First-principles data

formula; symmetry; case; functional; γ_surf [J m⁻²]
hexagonal Hf₅NiSn₃; P6₃/mcm; (112̄0)-oriented surface, spin polarization neglected; DFT-PBEsol; 1.7
rhombohedral Hf₂V₃Co; R3̄m; (011̄2)-oriented surface, spin polarization neglected; DFT-r2SCAN; 2.7